When the reaction HF + SiF3(SiH2SiH3) → SiF4 + Si2H6 in aqueous solution (1 molar in pure water, molecules treated as undissociated, explicit solvent omitted) is calculated with ωB97M-V/C-PCM//B3LYP-D4 (remark: checked against only a few measurements), the ΔG_rxn at 25 °C is -131.1 kJ/mol. When the reaction SiF3(SiH2CH3) + H2O → SiH3(CH3) + SiF3(OH) in aqueous solution (1 molar in pure water, molecules treated as undissociated, explicit solvent omitted) is calculated with r²SCAN-D4/SMD//B3LYP-D4 (remark: checked against only a few measurements), the ΔG_rxn at 25 °C is -117.2 kJ/mol. When the reaction H2O2 + SnF3(OSi(OH)3) → SnF3(OOH) + Si(OH)4 in aqueous solution (1 molar in pure water, molecules treated as undissociated, explicit solvent omitted) is calculated with ωB97M-V/C-PCM//B3LYP-D4 (remark: checked against only a few measurements), the ΔG_rxn at 25 °C is 26.9 kJ/mol. When the reaction NH2OH + SiF(OH)2(CH2SiH3) → SiH3(CH3) + SiF(OH)2(ONH2) in aqueous solution (1 molar in pure water, molecules treated as undissociated, explicit solvent omitted) is calculated with ωB97M-V/SMD//B3LYP-D4 (remark: checked against only a few measurements), the ΔG_rxn at 25 °C is -75.2 kJ/mol and the electronic reaction energy ΔE is -74.7 kJ/mol.